First-principles data

HSE06 predicts that Si on Zr's site next to interstitial O in monoclinic ZrO2 (P21/c) (charge +1, spin 1/2, about C1 symmetry, nucleus: O with 1 O at 1.32 Å, 1 Si at 1.85 Å and 1 Zr at 2.71 Å, part of the defect and with the most spin) has a smallest-magnitude principal value of the ¹⁷O hyperfine tensor of 46.1 MHz, an intermediate-magnitude principal value of the ¹⁷O hyperfine tensor of 49.4 MHz, a principal component of A(¹⁷O) with the largest absolute value of -240 MHz and a core-polarization contribution to the ¹⁷O isotropic hyperfine coupling constant of 80.4 MHz.

HSE06 gives Ge on Al's site next to Ge on Al's site in alpha-Al2O3 (R-3c) (charge -1, spin 1/2, about C1 symmetry, nucleus: O with 3 Al at 1.81 to 1.97 Å and 1 Ge at 1.97 Å, 1.97 Å from the atom with the most spin) (remark: this charge is never the stable one) a smallest-magnitude principal value of the ¹⁷O hyperfine tensor of -93.2 MHz, an intermediate-magnitude principal value of the ¹⁷O hyperfine tensor of -93.5 MHz, a principal component of A(¹⁷O) with the largest absolute value of -148 MHz and a core-polarization contribution to the ¹⁷O isotropic hyperfine coupling constant of 13.4 MHz.